Simulation summary

NbOBr2I (C2) / mBEEF / calculated band gap: 1.46 eV
Nb2BaO6 (Pmma), +1.2% equibiaxial strain in (001) / GGA-PBEsol / energy relative to the unstrained cell: 3.681 meV/atom / mean in-plane stress, positive in tension: 3.572 GPa
CsCl-type LaSb (Pm-3m) / HSE12s / density of states within about 0.2 eV of the Fermi level: 0.488 states/eV per atom / mean Fermi velocity: 4.239 10⁵ m/s
RhV2S4Se2 (P3m1) / rev-vdW-DF2 / volume: 18.4 Å³/atom
Ni2Ru2CoRh (Cm), at p = 16 GPa / r²SCAN / density of states within about 0.4 eV of the Fermi level: 1.124 states/eV per atom / spin polarisation near the Fermi level: -7.88 % / largest spin moment on one atom: 1.927 μB
BiIn3Au2Co10 (Pmmm) / GGA-PBEsol / volume: 13.6 Å³/atom
Sn3In3Pd4 (P2/m) / PET-OMat-S (machine-learned potential) / volume: 21.2 Å³/atom
Sn5GaMg4 (P4/mmm), [110] axis strained uniaxially by +2% / r²SCAN / calculated band gap: 0.00 eV